HSE06 + Boltzmann transport with a constant mean free path gives AgBiO3 [R-3] (r2SCAN structure) (remark: the same calculation in r2SCAN missed its lab check; its Fermi surface is small, so slight doping could change this greatly; this method found a gap on its coarse mesh, which may be false) an initial slope dρ_H/dB of the ordinary Hall resistivity for B ∥ a at 295 K (negative if electron-like) of -1920 ×10⁻¹⁰ m³/C, an ordinary part of the weak-field Hall coefficient at 295 K for H//c (RH < 0 if electron-like) of -3300 ×10⁻¹⁰ m³/C and an ordinary Hall effect (OHE) coefficient averaged over orientations at 295 K (weak field, negative for electrons) of -2380 ×10⁻¹⁰ m³/C. r2SCAN predicts that Ru on Cu's site in CuAl [C2/m] (the 4i Cu site whose nearest neighbor is Al at 2.38 Å, cell with β = 125°) has a defect relaxation volume (240-site supercell) of 4.4 Å3, a d_min(defect–Al) of 2.39 angstrom and a Bader net charge of the ruthenium atom forming the defect of -3.78 e. PBE0-D3(BJ) predicts that the gas-phase reaction Al(C2H5)2(CH3O) → AlH(C2H5)2 + HCHO has a modulus of the imaginary harmonic frequency of the transition structure of 316 cm⁻¹, a transition-state C–H bond length for the bond being broken of 2.344 angstrom, a transition-state Al–O bond length for the bond being broken of 2.047 angstrom and a length of the forming Al-H bond in the transition state of 1.643 angstrom. PBEsol gives Cr interstitial migration in zinc-blende SiGe [F-43m] (an ordered alloy, path: the lowest for long-range travel, charge +1) (remark: a rival form or path lies close; not checked against measurements) an activation volume for migration (positive when the barrier increases with pressure) of 5.9 Å3, a slope of migration energy vs. tensile biaxial strain in the (001) plane of -37 meV/%, a lowest (signed) strain coefficient of the migration energy among orientations, under uniaxial tension along [110] of -26 meV/% and a maximum strain derivative of the migration barrier over orientations, uniaxial stress along [110] (tensile strain positive) of -10 meV/%. rev-vdW-DF2//r2SCAN+rVV10 gives the reaction HfCp(NMe2)3 → Hf(C5H5)(NMe2)2* + NMe2* (HfCp(NMe2)3 = (cyclopentadienyl)tris(dimethylamido)hafnium) at a full inhibitor layer of trimethylamine (bound by NMe3 → C3H8N* + ½ H2; 3.4 per nm²) on pristine W(110) (1.48 nm² supercell) (remark: not checked against measurements; from a constrained structure, not a true saddle) a transition-state energy referenced to the reactants at infinite separation of 3.41 eV, an ETS − EIS, with the adsorbed state as initial state (IS) of 4.03 eV and a shift of the transition-state energy by the inhibitor, inhibited less uninhibited surface, each at its best site of 5.79 eV. r2SCAN predicts that an O atom (bonded to 2 In and 1 Ga; 3.82 Å from the defect) at interstitial H (charge -1; as a hydroxyl; nearest metals Zn at 2.3 Å, Zn at 2.5 Å, In at 2.6 Å, In at 2.6 Å and In at 2.9 Å) in amorphous phase of In-Ga-Zn-O with 3:1:2 cation stoichiometry (remark: not checked against measurements; a learned potential made the glass; it may ionize in a larger cell; metals trap two of the electrons, and in HSE06 such forms are almost never as stable as charge +1; without the cell's charged background, about 0.2 eV higher per unit of positive charge; with the core hole its sign may differ) has an initial-state oxygen 1s core-electron binding energy minus its mean value in the film without defects of 0.00 eV and a ΔEB(O 1s, initial state) with respect to the same site in the defect-free cell of 0.11 eV. DD-r2SCAN predicts that a vanadium dopant on a Si site in β-Si3N4 (lowest-energy configuration for each charge state) (remark: not checked against measurements) has a (0/−) CTL above the VBM of 3.05 eV, a linear pressure coefficient of ε(0/-1) − E_VBM of 18 meV/GPa and a pressure coefficient of the (0/-1) transition level relative to the conduction band, as depth below the CBM of -4 meV/GPa. PBEsol (partly with r2SCAN force constants) + T-matrix and Boltzmann transport gives substitutional Mn in cubic diamond (C) (q = -1, n_def = 1 × 10²⁰ cm⁻³, no scattering by free carriers) (remark: the same calculation in r2SCAN missed its lab check on dopants that give free carriers; from a small supercell, whose images affect the defect strongly) an average rate of phonon scattering by defects at 4 THz of 1.2 ns⁻¹, an average rate of phonon scattering by defects at 6 THz of 14 ns⁻¹, an average rate of phonon scattering by defects at 8 THz of 460 ns⁻¹, an average rate of phonon scattering by defects at 12 THz of 80 ns⁻¹, an average rate of phonon scattering by defects at 16 THz of 130 ns⁻¹ and an average rate of phonon scattering by defects at 24 THz of 100 ns⁻¹. harmonic transition-state theory on r2SCAN+rVV10//rev-vdW-DF2 gives AlHF2(ads) → AlF2(ads) + H(ads) on IrAl(110) with mixed Al/Ir termination (remark: the same calculation in rev-vdW-DF2 missed its lab check on barriers) a 300 °C reverse rate constant per site at unit coverages, log10(k/s⁻¹) of 11.8 and a log10 of the reactive sticking coefficient at 300 °C of 0.0. ωB97M-V/SMD//B3LYP-D4 with 12 explicit outer waters gives [Ti(OH)4(H2O)2](aq) + HCO3⁻(aq) + H⁺(aq) ⇌ [Ti(HCO3)(OH)3(H2O)2](aq) + H2O (ligand, in any protonation state: carbonate) (remark: not checked against measurements, and ωB97M-V/SMD's mean absolute error on binding constants is 1.8 log units) a log_10 K (25 °C) of 11.6 and a ΔG°_rxn(25 °C) of -66.3 kJ mol⁻¹. r2SCAN+rVV10 gives the etch step HCl(g) → Cl (on 4 Cu) + H (on 2 Cu) (HCl breaking its H-Cl bond) on pristine Cu(100) surface (1.01 nm² surface cell) a zero-point energy correction to the activation barrier, relative to the adsorbed state of -0.11 eV, a ΔZPE of the transition state relative to the separated reactants of -0.10 eV, a zero-point energy correction to the pre-reaction adsorption energy of 0 eV and a reaction ZPE change, ΔZPE_rxn (product minus separated reactants) of -0.04 eV. r2SCAN+rVV10 predicts that a CuInP2S6-type monolayer of CuInP2S6 (at -1% biaxial strain, relaxed from a polar start, dipole pointing up) (remark: not checked against measurements) has a d_min(In–S) for In with CN = 6 of 2.57 angstrom, a maximum In–S bond length for In with coordination number 6 of 2.72 angstrom and a Cu-S distance (Cu with 3 neighbors) of 2.20 Å. rev-vdW-DF2 predicts that the band of the Ge-Si stretch of SiH3 bonded to Ge (2 modes per cell) at the reacting site after the step Si2H6(g) → SiH3* + SiH3* (at the two atoms of one dimer (bare Ge and bare Ge)) on (2×1) Ge(001) with H termination everywhere else (cell area 2.6 nm²) (remark: not checked against measurements; the product may have lower forms) has an infrared intensity I⊥ (per cell, field perpendicular to the surface plane) of 0.0 km/mol. LAK gives B19′ CuZr martensite (r2SCAN-relaxed structure, a < b < c) (remark: the lattice has imaginary phonons at 295 K in one or more functionals) an average Fermi velocity of 2.97 ×10⁵ m/s. rev-vdW-DF2//r2SCAN+rVV10 gives the reaction O-H* + Ru(EtCp)2 → O-Ru(EtCp)* + EtCpH (Ru(EtCp)2 = bis(ethylcyclopentadienyl)ruthenium) at a full inhibitor layer of bis(dimethylamino)dimethylsilane (bound by SiMe2(NMe2)2 + H* → SiC4H12N* + C2H7N; 2.1 per nm²), less one molecule per cell, on a-SiO2 with an OH site density of 4.1 sites/nm² (1.45 nm² supercell) (remark: not checked against measurements; one patch of a glass that a learned potential made; the reference layer relaxed to a lower form; the slab has a lower form) a transition-state energy referenced to the reactants at infinite separation of 1.27 eV, an ETS − EIS, with the adsorbed state as initial state (IS) of 2.15 eV, a reaction energy before product desorption, relative to the separated reactants of 0.71 eV and an energy of the separated products relative to the separated reactants of 2.15 eV. DLPNO-CCSD(T)/CBS//B3LYP-D4 plus ωB97M-V/SMD solvation predicts that the breaking of the Al-N bond in a cluster model of AlN, Al(OH)2(H2O)-NHAl(OH)2(H2O), on reaction with HCl in the aqueous phase (pathway with the new ligand coordinating to the metal first, 3 additional explicit waters, preformed etchant complex at 1 mol/L) (remark: this method missed its lab check; includes the metal's uptake of water; the metal may hold too few waters; forms with a further bridge, which can be much lower, were left out) has a free energy of the pre-reaction complex with respect to the isolated reactants at 25 °C of -36.7 kJ mol⁻¹, a free energy of the Al–Cl bond-forming transition state TS1 relative to the isolated reactants at 25 °C of -4.4 kJ mol⁻¹, a ΔG(separated reactants → intermediate) at 25 °C, with the bond still intact and a new ligand other than water on the metal of -20.3 kJ mol⁻¹, a Gibbs free energy of TS2 (Al–N bond cleavage) relative to the separated reactants at 25 °C of 16.1 kJ mol⁻¹ and a ΔGPC relative to isolated reactants (T = 25 °C) of -66.3 kJ mol⁻¹. r2SCAN predicts that rhombohedral ZnInGaO4 (zinc indium gallium oxide) [R3m] (ordered approximation, O position with 1 Ga + 3 In in the first coordination shell) has a distance between O and its nearest Ga neighbour of 1.95 angstrom, an O–Ga stretching force constant for the nearest Ga atom of 5.6 eV/Å², an oxygen–indium distance for the 3 closest indium neighbors of 2.20 angstrom and a k_stretch(O–In) for the 3 nearest In atoms of 4.2 eV/Å². HISS gives an O vacancy with added Cl near the interface of amorphous SiO2 on amorphous InGaZnO4 (model 2) (0.5 Å into the amorphous InGaZnO4 from interface 1) (remark: one site in one model; shallow levels aren't counted; includes a wider rearrangement of the stack) a lowest-formation-energy charge state across the whole amorphous InGaZnO4 band gap of 1 e. r2SCAN ΔSCF on HSE06 geometries predicts that an Al atom (bonded to 6 O at 1.83 to 2.03 Å; 2.1 Å into the amorphous Al2O3 from the interface) in a stack of amorphous Al2O3 film on amorphous InGaZn4O7 (remark: atoms' shifts narrowly missed their lab check; one small model of the interface; the frozen core made Al's shifts 12% off in test molecules) has a ΔEB(Al 2p) referenced to the average line position inside the a-Al2O3 layer of 0.57 eV. RPBE gives the Σ9 (552)/(-1-12)[1-10] asymmetric tilt grain boundary in fcc Al (remark: not checked against measurements) a work of separation into two free surfaces of 1.29 J/m2. HSE06 gives La on Si's site in a stack of amorphous SiO2 between TiN(001) electrodes with 1.7 more O per nm² (9.8 Å from the electrode's outer plane at interface 2, in the amorphous SiO2, at a site bonded to 4 O, 8.6×10¹³ per cm²) (remark: one site in one model; includes another atom's leaving its site; includes a wider rearrangement of the stack; a hybrid's energy for a metal is a doubtful reference; not checked against measurements) a formation energy at the electrode's Fermi level (against double hcp La and Si) of -0.89 eV. HSE06+rVV10 on r2SCAN+rVV10 geometries predicts that Rh adatom on free-standing graphene with a F-passivated six-atom pore (one ring missing), one F on each of the 6 rim atoms (remark: the same calculation in r2SCAN+rVV10 missed its lab check; a lower state that displaces an atom of the sheet isn't counted) has an E_bind at the most favourable binding site, free-atom reference, positive when bound of 1.65 eV and an energy relative to an adatom on the pristine sheet at its deepest site of -0.38 eV. r2SCAN with HSE06 band edges gives Sb on Te's site in alpha-TeO2 [P41212] (remark: a further charge may be stable; this method missed its lab check) a maximum stable charge state, q_max of 1 e and a lowest value of q among the stable charge states of -1 e. r2SCAN predicts that an O atom (bonded to 4 Zn at 1.88 to 2.14 Å) in amorphous gallium zinc oxide with an atomic Ga:Zn ratio of 1:5 (defect-free quenched configuration #1) (remark: such values missed their lab check; a learned potential made the glass) has a ¹⁷O C_Q of 2.43 MHz and a η (EFG) of 0.16.